{"formula": "solid Mg(C2H12B2N)2(thf) (C2H12B2N has SMILES [BH3-][N+]([BH3-])(C)C)", "case": "molecular crystal, space group Cc, 2 formula units per primitive cell", "xc": "rev-vdW-DF2", "mean Mg-O bond length [Å]": 2.039, "mean Mg-B bond length [Å]": 2.516, "shortest intermolecular B-H contact [Å]": 2.81, "shortest intermolecular H-H contact [Å]": 2.23, "shortest intermolecular C-H contact [Å]": 2.94}